Computed values

crystal & space group & theory & result \\
\hline
tetragonal Sn$_{2}$Rh$_{2}$Sr & P4/nmm & PBEsol+SOC & plasma frequency 3.6 eV; root-mean-square Fermi velocity 0.47 ×10⁶ m/s; Fermi-level density of states g(E$_{F}$) summed over spin 0.48 per eV per atom; electron–phonon coupling constant λ 0.40; transport e-ph coupling strength (λ$_{tr}$) 0.40; phonon energy at which the cumulative transport electron-phonon coupling reaches half its total 8.6 meV \\
Co2Al2Si & P-3m1 & r2SCAN & plasma energy ħω_p along a 5.4 eV; plasma energy along the c axis 4.1 eV \\
cubic PdSrSi & P2$_{1}$3 & r2SCAN & plasma frequency 2.6 eV; root-mean-square Fermi velocity 0.54 ×10⁶ m/s; Fermi-level density of states g(E$_{F}$) summed over spin 0.20 per eV per atom; electron–phonon coupling constant λ 0.17; transport e-ph coupling strength (λ$_{tr}$) 0.17; phonon energy at which the cumulative transport electron-phonon coupling reaches half its total 15 meV \\
rhombohedral CuPtBa$_{2}$ & R3m & PBEsol+SOC & plasma frequency 3.1 eV; root-mean-square Fermi velocity 0.35 ×10⁶ m/s; logarithmic average phonon frequency ω$_{log}$ 7.7 meV; coupling-weighted RMS phonon energy 9.9 meV; λ⟨(ħω)²⟩ 34 meV²; phonon energy at which the cumulative electron-phonon coupling λ(ω) reaches half its total 7.8 meV \\
orthorhombic PtW & Pmma & PBEsol+SOC & plasma frequency 4.8 eV; root-mean-square Fermi velocity 0.43 ×10⁶ m/s; Fermi-level density of states g(E$_{F}$) summed over spin 0.72 per eV per atom; electron–phonon coupling constant λ 0.39; transport e-ph coupling strength (λ$_{tr}$) 0.44; phonon energy at which the cumulative transport electron-phonon coupling reaches half its total 18 meV \\
Y2MgGe2 & P4/mbm & r2SCAN & plasma frequency 2.7 eV; root-mean-square Fermi velocity 0.51 ×10⁶ m/s; logarithmic average phonon frequency ω$_{log}$ 18 meV; coupling-weighted RMS phonon energy 20 meV; λ⟨(ħω)²⟩ 74 meV²; phonon energy at which the cumulative electron-phonon coupling λ(ω) reaches half its total 19 meV \\
tetragonal AuBaGe$_{3}$ & I4mm & PBEsol+SOC & plasma energy ħω_p along a 5.6 eV; plasma energy along the c axis 2.5 eV \\
tetragonal AlGa$_{2}$Ta & I-4m2 & PBEsol+SOC & plasma frequency 1.9 eV; root-mean-square Fermi velocity 0.40 ×10⁶ m/s; Fermi-level density of states g(E$_{F}$) summed over spin 0.14 per eV per atom; electron–phonon coupling constant λ 0.09; transport e-ph coupling strength (λ$_{tr}$) 0.10; phonon energy at which the cumulative transport electron-phonon coupling reaches half its total 19 meV \\
rhombohedral Zn$_{17}$Y$_{2}$ & R-3m & r2SCAN & plasma frequency 4.5 eV; root-mean-square Fermi velocity 0.76 ×10⁶ m/s; Fermi-level density of states g(E$_{F}$) summed over spin 0.20 per eV per atom; electron–phonon coupling constant λ 0.29; transport e-ph coupling strength (λ$_{tr}$) 0.29; phonon energy at which the cumulative transport electron-phonon coupling reaches half its total 14 meV \\
antiperovskite InNi$_{3}$N & - & r2SCAN & plasma frequency 3.0 eV; root-mean-square Fermi velocity 0.37 ×10⁶ m/s; Fermi-level density of states g(E$_{F}$) summed over spin 0.29 per eV per atom; electron–phonon coupling constant λ 0.25; transport e-ph coupling strength (λ$_{tr}$) 0.22; phonon energy at which the cumulative transport electron-phonon coupling reaches half its total 15 meV \\
CsCl-type ZnY & - & r2SCAN & plasma frequency 4.5 eV; root-mean-square Fermi velocity 0.44 ×10⁶ m/s; Fermi-level density of states g(E$_{F}$) summed over spin 0.92 per eV per atom; electron–phonon coupling constant λ 0.54; transport e-ph coupling strength (λ$_{tr}$) 0.69; phonon energy at which the cumulative transport electron-phonon coupling reaches half its total 14 meV \\
tetragonal Al$_{2}$Au$_{2}$Th & P4/nmm & PBEsol+SOC & plasma frequency 4.1 eV; root-mean-square Fermi velocity 0.54 ×10⁶ m/s; Fermi-level density of states g(E$_{F}$) summed over spin 0.44 per eV per atom; electron–phonon coupling constant λ 0.37; transport e-ph coupling strength (λ$_{tr}$) 0.40; phonon energy at which the cumulative transport electron-phonon coupling reaches half its total 9.3 meV \\
cubic WV$_{4}$Ta & F-43m & PBEsol+SOC & plasma frequency 3.5 eV; root-mean-square Fermi velocity 0.49 ×10⁶ m/s; Fermi-level density of states g(E$_{F}$) summed over spin 0.27 per eV per atom; electron–phonon coupling constant λ 0.14; transport e-ph coupling strength (λ$_{tr}$) 0.15; phonon energy at which the cumulative transport electron-phonon coupling reaches half its total 32 meV \\
ScRhIrSi2 (scandium rhodium iridium silicide) & I-4m2, No. 119 & PBEsol+SOC & plasma frequency 4.4 eV; root-mean-square Fermi velocity 0.51 ×10⁶ m/s; Fermi-level density of states g(E$_{F}$) summed over spin 0.43 per eV per atom; electron–phonon coupling constant λ 0.32; transport e-ph coupling strength (λ$_{tr}$) 0.35; phonon energy at which the cumulative transport electron-phonon coupling reaches half its total 18 meV \\
D03 Mg$_{3}$Pr & - & r2SCAN & plasma frequency 4.3 eV; root-mean-square Fermi velocity 0.64 ×10⁶ m/s; logarithmic average phonon frequency ω$_{log}$ 13 meV; coupling-weighted RMS phonon energy 17 meV; λ⟨(ħω)²⟩ 91 meV²; phonon energy at which the cumulative electron-phonon coupling λ(ω) reaches half its total 9.2 meV \\
cubic Bi$_{3}$Ba & Pm-3m & PBEsol+SOC & plasma frequency 4.6 eV; root-mean-square Fermi velocity 0.67 ×10⁶ m/s; logarithmic average phonon frequency ω$_{log}$ 4.4 meV; coupling-weighted RMS phonon energy 5.4 meV; λ⟨(ħω)²⟩ 40 meV²; phonon energy at which the cumulative electron-phonon coupling λ(ω) reaches half its total 4.1 meV \\
tetragonal Al$_{3}$Au$_{4}$ & I4/mmm & PBEsol+SOC & plasma frequency 4.5 eV; root-mean-square Fermi velocity 0.95 ×10⁶ m/s; Fermi-level density of states g(E$_{F}$) summed over spin 0.14 per eV per atom; electron–phonon coupling constant λ 0.32; transport e-ph coupling strength (λ$_{tr}$) 0.37; phonon energy at which the cumulative transport electron-phonon coupling reaches half its total 4.9 meV \\
tetragonal Au$_{2}$AgCu & P4/mmm & r2SCAN & plasma frequency 8.5 eV; root-mean-square Fermi velocity 1.28 ×10⁶ m/s; Fermi-level density of states g(E$_{F}$) summed over spin 0.27 per eV per atom; electron–phonon coupling constant λ 0.19; transport e-ph coupling strength (λ$_{tr}$) 0.18; phonon energy at which the cumulative transport electron-phonon coupling reaches half its total 9.8 meV \\
monoclinic Ni$_{5}$Ba$_{2}$Ge$_{4}$ & C2/m & r2SCAN & plasma frequency 3.0 eV; root-mean-square Fermi velocity 0.34 ×10⁶ m/s; logarithmic average phonon frequency ω$_{log}$ 9.3 meV; coupling-weighted RMS phonon energy 13 meV; λ⟨(ħω)²⟩ 110 meV²; phonon energy at which the cumulative electron-phonon coupling λ(ω) reaches half its total 8.9 meV \\
YPtSn & P-62m & r2SCAN & plasma frequency 2.9 eV; root-mean-square Fermi velocity 0.49 ×10⁶ m/s; logarithmic average phonon frequency ω$_{log}$ 11 meV; coupling-weighted RMS phonon energy 13 meV; λ⟨(ħω)²⟩ 34 meV²; phonon energy at which the cumulative electron-phonon coupling λ(ω) reaches half its total 10 meV \\
cubic Al$_{2}$Ba & Fd-3m & r2SCAN & plasma frequency 4.9 eV; root-mean-square Fermi velocity 0.69 ×10⁶ m/s; Fermi-level density of states g(E$_{F}$) summed over spin 0.49 per eV per atom; electron–phonon coupling constant λ 0.65; transport e-ph coupling strength (λ$_{tr}$) 0.66; phonon energy at which the cumulative transport electron-phonon coupling reaches half its total 14 meV \\
rhombohedral Sn$_{4}$P$_{3}$ & R-3m & PBEsol+SOC & plasma energy ħω_p along a 5.5 eV; plasma energy along the c axis 3.7 eV \\
hexagonal Zn$_{2}$AuRhBa$_{4}$ & P-6m2 & r2SCAN & plasma frequency 2.1 eV; root-mean-square Fermi velocity 0.37 ×10⁶ m/s; Fermi-level density of states g(E$_{F}$) summed over spin 0.48 per eV per atom; electron–phonon coupling constant λ 0.27; transport e-ph coupling strength (λ$_{tr}$) 0.28; phonon energy at which the cumulative transport electron-phonon coupling reaches half its total 7.5 meV \\
LaPdSn & P-62m & PBEsol+SOC & plasma frequency 2.1 eV; root-mean-square Fermi velocity 0.38 ×10⁶ m/s; Fermi-level density of states g(E$_{F}$) summed over spin 0.26 per eV per atom; electron–phonon coupling constant λ 0.16; transport e-ph coupling strength (λ$_{tr}$) 0.17; phonon energy at which the cumulative transport electron-phonon coupling reaches half its total 11 meV \\